Computed values

[r2SCAN+rVV10] initially bare Nb(110), after adsorbing 4.3 S per nm², reaction 1/2 S2(g) → S(surface), 0.92 nm² cell (remark: this method missed its lab check): mean reaction energy (from zero up to this coverage) = -4.43 eV, mean reaction energy (from 3.3 per nm² up to this coverage) = -4.39 eV